First-principles data

According to DFT-HSE06, MoNiCu (space group P-6m2) has a density of states within about 0.2 eV of the Fermi level of 0.258 states/eV per atom, a mean Fermi velocity of 5.962 10⁵ m/s, a shear modulus (Hill average) of 103.6 GPa, a Young's modulus (Hill average) of 270.4 GPa, an elastic constant C11 of 389.5 GPa and an elastic constant C12 of 170.6 GPa.
At the DFT-PBEsol level, NbVAl (space group Imma) shows a density of states within about 0.2 eV of the Fermi level of 0.932 states/eV per atom, a shear modulus (Hill average) of 78.69 GPa, a Young's modulus (Hill average) of 204.5 GPa, a Drude plasma energy (mean over directions) of 3.942 eV, a resistivity times mean free path, ρλ (mean over directions) of 10.33 10⁻¹⁶ Ω m² and a Poisson's ratio (Hill average) of 0.299.
At the MS0 level, W3Si4 (space group I4/mmm) (+3.38% shear strain between [110] and [001]) shows a density of states within about 0.2 eV of the Fermi level of 0.156 states/eV per atom, an energy relative to the unstrained cell of 10.96 meV/atom and a shear stress of 7.595 GPa.
At the DFT (LDA) level, TaCuZn2 (space group P4mm) shows a density of states within about 0.2 eV of the Fermi level of 0.394 states/eV per atom and a mean Fermi velocity of 6.472 10⁵ m/s.